Within MACE-MPA-0 (machine-learned potential), ordered In0.4Ga0.4Al0.2Sb0.6As0.4 (No. 8) is found to have a GH of 22.81 GPa, a Young's modulus (Voigt–Reuss–Hill average) of 59.02 GPa, a max. Γ phonon freq. (computed cell) of 316.6 1/cm, an In2Ga2AlSb5–In2Ga2AlAs5 mixing energy (Cm endmembers as reference) of 15.88 meV/atom, a Hill-averaged Poisson ratio of 0.294 and a hardness (Vickers, empirical estimate) of 3.444 GPa.
Within PBEsol, a (111) film of Pd (about 11 Å thick, with Co for the outermost Pd) is found to have a net magnetic moment μ of 1.0 μB per atom.
Within r2SCAN, a (010) slab of Pt2Mo-type VNi2 (No. 71) (5.3 Å slab) is found to have a D(E) averaged from about 0.2 eV below to about 0.2 eV above EF of 1.063 states/eV per atom, a spin polarisation in the vicinity of the Fermi level of 15.34 % and a maximum local spin moment of 1.727 μ_B.
Within PBE, a (11-20) slab of Zn3SSe2 (No. 156) (6.0 Å slab) is found to have a surface energy σ of 0.4 J/m^2.
Within r²SCAN+rVV10, the (11-20) surface of GaBN2 (P3m1) (4.3 Å film) is found to have an E_vac − E_CBM of 3.6 eV.
CaCdF4 (No. 59) was studied in PBEsol+D3 (remark: doubtful), where its hole conductivity effective mass (directional harmonic mean) equals 2.829 mₑ.
Within CHGNet 0.3.0 (machine-learned potential), Sc8Al7Au (Fd-3m) (far pair) is found to have a defect pairing energy (negative when pairing is favourable) of 0.033 eV.
A (11-20) slab of ordered Mg0.5Zn0.5S0.5Se0.5 (No. 156) (6.1 Å slab) was studied in RPBE+D3, where its calculated E_gap equals 2.8 eV.
Vanadium incorporated on the Mo sublattice in ordered W0.5Mo0.5S0.5Se1.5 (No. 31) (1/4 substitution) was studied in r²SCAN+rVV10 (remark: doubtful: the moment doesn't fit the electron count, so bands are partly filled on this k-mesh), where its cell spin magnetic moment equals 0.742 μ_B and its maximum local spin moment equals 0.581 μ_B.
A (11-20) slab of AuAlSn2 (No. 164) (9.0 Å slab) was studied in PBEsol, where its work function equals 4.3 eV.
Within PBEsol, a (100) slab of Ag2CuSn (No. 11) (9.8 Å slab) is found to have a surface energy σ of 0.8 J/m^2.
A Vac_Si^× center in alpha-WSi2 (simulation box of 27 atoms) was studied in PBEsol, where its D(E) averaged from about 0.4 eV below to about 0.4 eV above EF equals 0.331 states/eV per atom.
Within LDA, a C_Si^× center in NbSiC2 (No. 186) (simulation box of 32 atoms) is found to have a D(E) averaged from about 0.4 eV below to about 0.4 eV above EF of 0.345 states/eV per atom.
A (10-10) slab of ordered CuIn0.5Al0.5O2 (No. 164) (13.3 Å slab) was studied in r²SCAN+D3(BJ)-ATM, where its valence band maximum below the vacuum level equals 4.8 eV.
A (110) slab of Tl2WCl6 (No. 225) (10.7 Å slab) was studied in PBEsol, where its work function equals 4.6 eV.
A (010) slab of mohite (Cu2SnS3) (5.6 Å slab) was studied in LDA, where its work function equals 5.2 eV.
ordered Ta0.75Nb0.25NO (No. 8) was studied in MACE-MPA-0 (machine-learned potential), where its transverse wave speed cT in a polycrystalline solid equals 2.918 km/s and its elastic Debye temperature θD equals 406.3 K.
Within HSE06@PBE, a (001) slab of NaCl-type NaBr (5.9 Å slab) is found to have a calculated E_gap of 5.5 eV. Measurements on bulk NaBr (NaCl structure, Fm-3m) find a band gap of 7.5 eV.
An atomically thin sheet of In5GaTe6 was studied in rSCAN, where its E_vac − E_CBM equals 3.9 eV.
Within PBE, a (100) slab of ordered ZnS0.8Te0.2 (No. 119) (5.9 Å slab) (remark: doubtful: it includes the strain energy of another functional's geometry) is found to have a surface energy σ of 0.4 J/m^2.
Within PBEsol+D3(BJ), MgAl2S4 (Pnma) (remark: doubtful: it includes the strain energy of another functional's geometry) is found to have a ΔHf of -1.3 eV atom⁻¹.
Within PBE, a (11-20) slab of Li3LaCSe (No. 156) (8.1 Å slab) is found to have a surface energy σ of 0.5 J/m^2.
Within PBEsol, a neutral Sn-on-Si antisite (site 1 of 2) in SnGe9Si2 (P3m1) (36-atom cell) is found to have a calculated energy of the lowest unoccupied state relative to the highest occupied state of 0.000 eV.
Within PET-OMat-S (machine-learned potential), a neutral As vacancy in Li2Mg3As2S (P4/mmm) (32-atom cell, from the pure elements) is found to have an E_form of 1.8 eV.
Within LDA, a (110) slab of Mo2CoNi (No. 47) (8.6 Å slab) is found to have a surface energy σ of 3.0 J/m^2.
A (11-20) slab of RhCo (No. 166) (9.1 Å slab) was studied in PBE (remark: doubtful: it includes the strain energy of another functional's geometry), where its surface energy σ equals 2.2 J/m^2.
Within PBEsol, a Cl_O center (2-fold site) in monoclinic ZnWO4 (1/16 substitution) is found to have a cell spin magnetic moment of 1 μ_B and a maximum local spin moment of 0.282 μ_B.
Within PBE+D3(BJ), a S_Se center (site 1 of 3) in ordered In0.5Ga0.5Se0.75Te0.25 (No. 156) (1/12 substitution) is found to have a unit-cell parameter a of 3.969 Å, a lattice parameter c of 16.33 Å, a doped-site bond distance d_avg, averaged over the 3 nearest neighbours of 2.544 Å and a relative change in mean atomic volume of -0.657 %.
An atomically thin sheet of ordered Hf0.5Zr0.5PCl was studied in PBEsol, where its E_vac − E_CBM equals 4.7 eV.
A P_N center in ScTaN2 (No. 194) (1/16 substitution) was studied in r2SCAN, where its unit-cell parameter a equals 3.099 Å, its lattice parameter c equals 10.74 Å, its doped-site bond distance d_avg, averaged over the 6 nearest neighbours equals 2.359 Å and its relative change in mean atomic volume equals 3.490 %.
Within r²SCAN+rVV10, a P_S center (site 3 of 3) in ordered SnS1.5Se0.5 (No. 44) (1/12 substitution) is found to have a calculated largest Eg near the Fermi energy of 0.435 eV and a calculated energy of the lowest unoccupied state relative to the highest occupied state of 0.435 eV.
A (10-10) slab of low quartz (SiO2) (5.7 Å slab) was studied in Vashishta (force field), where its surface energy σ equals 0.3 J/m^2. Experimentally, the (10-10) surface of SiO2 (P3121) has a surface energy of 1.03 J/m² (quartz, (10-10) face).